Calculated properties

ZnTi2Se4 (Fd-3m); DFT (r2SCAN); shear modulus: 32 GPa; Young's modulus: 84 GPa
K2TaNb3O11 (P1); DFT (r2SCAN); shear modulus: 69 GPa; Young's modulus: 178 GPa
Al5RuO9 (P321); DFT (r2SCAN); shear modulus: 151.6 GPa; Young's modulus: 380 GPa
Li3La2V4O12 (P42/mmc); DFT (r2SCAN); shear modulus: 107 GPa; Young's modulus: 268 GPa
TiFe4ZnSi2 (P4/mmm); DFT (r2SCAN); shear modulus: 115 GPa; Young's modulus: 277 GPa
ScZrTa3Os5 (R3m); DFT (r2SCAN); shear modulus: 102 GPa; Young's modulus: 270 GPa
CuNiF8 (Imm2); DFT (r2SCAN); shear modulus: 24 GPa; Young's modulus: 62 GPa
Cu8Fe4Sc4Sn2O21 (P1); r2SCAN+U; shear modulus: 44 GPa; Young's modulus: 121 GPa
Zn3Fe2SiS8 (Aem2); DFT (r2SCAN); shear modulus: 25 GPa; Young's modulus: 64 GPa
CaCu3HfTc3O12 (P1); r2SCAN+U; shear modulus: 43 GPa; Young's modulus: 117 GPa
Pb2HfReO6 (C2/m); DFT (r2SCAN); shear modulus: 73 GPa; Young's modulus: 194 GPa
brezinaite (Cr3S4) (C2/m); DFT (r2SCAN); shear modulus: 43 GPa; Young's modulus: 106 GPa
Al2WO6 (Pbcn); DFT (r2SCAN); shear modulus: 131 GPa; Young's modulus: 333 GPa
ScTiCo6 (Fm-3m); DFT (r2SCAN); shear modulus: 61 GPa; Young's modulus: 164 GPa
Th11Os8Ta2B2O20 (P4/mmm); DFT (r2SCAN); shear modulus: 102 GPa; Young's modulus: 264 GPa
AgCuAl2S4 (I-4); DFT (r2SCAN); shear modulus: 28 GPa; Young's modulus: 76 GPa